Calculated properties

bare W(110) surface, reaction MoO2Cl2 → MoO2Cl* + Cl* at a full inhibitor layer of aniline (bound by aniline → C6H6N* + ½ H2; 2.0 per nm²), 1.48 nm² cell, gas at 10 Pa
functional: transition-state theory on r²SCAN+rVV10
remark: not checked against measurements; an unconfirmed saddle; the product can fall back, so it assumes a further step that takes 1 s; with estimated vibrations
log10 of the net rate per site in s⁻¹, ignoring competing reactions (250 °C): 4.1
log10 of the net rate per site in s⁻¹, ignoring competing reactions (400 °C): 3.5
log10 of the net rate per site in s⁻¹, ignoring competing reactions (550 °C): 3.0

silicon carbodiimide nitride (Si₂CN₄) (Aea2), indium incorporated on the silicon sublattice (In_{Si})
functional: HSE06
remark: a further charge may be stable; not checked against measurements
highest stable charge: 0.00 e

NH₂/NH-terminated β-Si₃N₄(0001) (6.0 NH₂/nm², 6.0 NH/nm²), etch step (*N)2(*NH)Si(SH) + H2O(g) → (*N)2Si(OH)(SH)···*NH2 (H2O adding across the Si-N back bond (to *NH)), 1.50 nm² cell
functional: RPBE//r²SCAN+rVV10
remark: r2SCAN+rVV10 missed its lab check on barriers
activation barrier (from the adsorbed state): 2.20 eV
transition-state energy (relative to the separated reactants): 2.08 eV
reverse barrier: 0.64 eV

Si(100)-(2×1):H,OH (one of each per dimer, OH at the same end of every dimer in a row), band of the O-H stretch of OH bonded to Si (4 modes per cell), 1.2 nm² cell
functional: GGA-PBEsol
mean length of the stretching bonds: 0.974 Å